Computed values

| Compound | Symmetry | System | Theory | Result |
|---|---|---|---|---|
| CaTeF6 | Fm-3m | - | r2SCAN | computed minimum vertical band gap 4.881 eV |
| tetragonal CsN$_3$ | I4/mcm, No. 140 | - | HSE06 | computed minimum vertical band gap 5.447 eV |
| Ti4Pt4SnSi3 | I-42m | - | PBEsol | computed minimum vertical band gap 0.898 eV |
| BaLaAgS$_3$ | Cmcm, No. 63 | uniaxial strain ∥ [001]: -1.5% | HSE06 | computed minimum vertical band gap 2.945 eV; E$_{strain}$ 1.381 meV/atom; longitudinal stress in uniaxial tension (+) or compression (−) -1.131 GPa |
| KCuI2 | I-42d | - | HSE12+SOC | computed minimum vertical band gap 3.130 eV; hole effective mass (harmonic mean over directions) 0.831 m_0 |
| ZnTiIrGa | F$\bar{4}$3m, No. 216 | in the MgTiIrGa lattice | LC-ωPBE | computed minimum vertical band gap 5.187 eV |
| ordered Mg$_{0.5}$Cd$_{0.5}$Se | P$\bar{4}$m2, No. 115 | biaxially strained by +1.5% in the (100) plane, cell otherwise fixed | HSE06 | computed minimum vertical band gap 2.224 eV |
| Ba3Al2MoO9 | P-3m1 | - | LDA | computed minimum vertical band gap 1.618 eV |